DFT results

compound  space group  case  theory  remark  surface energy σ [J m-2]
silver cobalt nickel fluoride (AgCo₂NiF₈)  Cmmm  (1 0 0) facet, 9.9 Å slab  SevenNet-0 (machine-learned potential)  not the ground state  0.48
CsSrSbBr₆  P312  (112̄0) facet, 3.8 Å slab  HSE06 hybrid DFT  -  0.16
Rh-Zn compound RhZn  Pm3̄m  (1 1 0) facet, 6.3 Å slab  BLYP  doubtful: it includes the strain energy of another functional's geometry  1.31
Tl2HSBr  P21/m  (100) surface, 12.0 Å film  DFT-LDA  doubtful: it includes the strain energy of another functional's geometry  0.22
Mg5ZnO6  P-4m2  (110) surface, 7.9 Å film  rigid-ion Morse (force field)  -  0.85
barium platinum germanide (BaPtGe)  P2₁3  (0 0 1) facet, 6.7 Å slab  DFT (PBEsol)  -  0.98
Ag-Cu compound Ag₆Cu  R3̄  (112̄0) facet, 11.2 Å slab  DFT-LDA  doubtful: it includes the strain energy of another functional's geometry  1.58
Al₄NP₃  R3m  (112̄0) facet, 9.2 Å slab  DFT (PBEsol)  -  0.58
Ag₂HgGeS₂Te₂  Fmm2  (1 1 0) facet, 6.0 Å slab  DFT (PBEsol)  -  0.24
Mn-Pd-Al compound MnPd₄Al₅  P4/mmm  (1 1 0) facet, 4.3 Å slab  DFT (PBEsol)  -  1.50
Sc2NO  C2/c  (001) surface, 11.1 Å film  r2SCAN+rVV10  -  1.64
NiAu2Zn3  P4/mmm  (101) surface, 8.6 Å film  DFT (PBEsol)  -  1.36
BaCuSbSe₃  P2₁/m  (0 1 0) facet, 6.2 Å slab  MACE-MPA-0 (machine-learned potential)  -  0.38
Ti2Ni3Cu  P-3m1  (11-20) surface, 4.1 Å film  r2SCAN+rVV10  -  2.18
SrRh₂SiGe  P4/nmm  (1 1 0) facet, 6.3 Å slab  r2SCAN+SOC  doubtful: it includes the strain energy of another functional's geometry  1.16
La-Co-Al compound LaCoAl  Pbcm  (1 0 0) facet, 11.1 Å slab  HSE06 hybrid DFT  doubtful: it includes the strain energy of another functional's geometry  0.66